DFT results

formula & functional & remark & result \\
\hline
SiS$_{2}$(100)/Sb$_{2}$Te$_{3}$(0001) heterostructure & r2SCAN+rVV10 with HSE06 band edges & - & barrier height for holes going from SiS$_{2}$ to Sb$_{2}$Te$_{3}$ -2.18 eV; barrier height for electrons going from Sb$_{2}$Te$_{3}$ to SiS$_{2}$ 1.49 eV \\
CsF(110)/rhombohedral Al$_{2}$O$_{3}$(0001) heterostructure & r2SCAN+rVV10 with HSE06 band edges & - & barrier height for holes going from CsF to Al$_{2}$O$_{3}$ -0.925 eV; barrier height for electrons going from Al$_{2}$O$_{3}$ to CsF -1.78 eV \\
Mo$_{3}$Ga(100) on top of Ba$_{2}$OTe(001) & r2SCAN+rVV10 & this method failed a lab check: work of separation & work of separation 1.39 J/m^2 \\
SrS(100)/NbRuSb(100) heterostructure & r2SCAN+rVV10 with HSE06 band edges & - & barrier height for holes going from SrS to NbRuSb -2.57 eV; barrier height for electrons going from NbRuSb to SrS -0.145 eV \\